Simulation summary

Compound  Symmetry  Case  Functional  Remark  Result  measured
Ga₇P₂As₂Sb₃  P1, no. 1  -  DFT-PBEsol  -  computed gap between filled and empty levels 0.000 eV  -
AlN  -  N-site Br, 1-in-36 replacement  SG4  -  computed widest gap near the Fermi level 3.666 eV; computed gap between filled and empty levels 0.000 eV  undoped AlN (adamantine, P63mc): band gap = 6.2 eV (300 K)
KLiTlSb  R3m, no. 160  (112̄0)-oriented surface, t_film = 4.7 Å  HSE12  -  computed smallest direct gap 1.498 eV  -
Ga₈Se₃S₅  P1, no. 1  Se-site Cl (site 1 of 3), 1-in-6 replacement  PBEsol+D3(BJ)  doubtful: the moment doesn't fit the electron count, so bands are partly filled on this k-mesh  computed widest gap near the Fermi level 0.605 eV; computed gap between filled and empty levels 0.000 eV  -
Ru3B  Cmcm  (110) surface, 13.3 Å film  DFT (r2SCAN)  -  mean distance to the nearest neighbour 2.116 Å; distance between the film's outermost nuclei 12.35 Å; shortest distance between two atoms 2.022 Å  -
Sr2Ir2InSi  P4mm  neutral Ir-on-In antisite, 24-atom cell, from the pure elements  DFT (LDA)  doubtful: it includes the strain energy of another functional's geometry  formation energy 1.6 eV  -
NaBaSrO6I  F-43m  -  DFT-PBEsol  -  volume 14 Å³ per atom  -
Sr₂MgRhO₆  I4/m, no. 87  neutral O vacancy (4-fold site), 30-atom supercell  HSEsol  not the ground state  net spin moment of the cell 7 μB; largest spin moment on one atom 1.240 μB  -
TaNbC₂  R3m, no. 160  C-site S (site 5 of 8), doped with 4.17% sulfur  DFT (r2SCAN)  -  density of states within about 0.4 eV of the Fermi level 0.329 states/eV per atom  -
PdCuZnAl  -  (110) slab, thickness ~11 Å, Ga replacing the outermost Al atoms  DFT-PBEsol  doubtful  density of states within about 0.2 eV of the Fermi level 0.311 states/eV per atom  -
HfInSe₂  R3m, no. 160  neutral Se vacancy (site 1 of 2), 28-atom supercell  DFT (r2SCAN)  -  density of states within about 0.4 eV of the Fermi level 0.429 states/eV per atom  -
SrRhF₆  R3̄m, no. 166  (112̄0)-oriented surface, t_film = 3.6 Å  PBEsol+SOC  -  ionization energy 7.1 eV  -